Computed values

elemental silicon, Hf interstitial, charge 0, spin 1, about C3v symmetry, nucleus: Si with 4 Si at 2.33 to 2.48 Å and 1 Hf at 2.82 Å, 2.82 Å from the atom with the most spin, mean of 3 alike by r2SCAN on HSE06 geometries (remark: the ground state is unsure; sensitive to the k-mesh) -> Voronoi atomic spin population ρ 0.071 electrons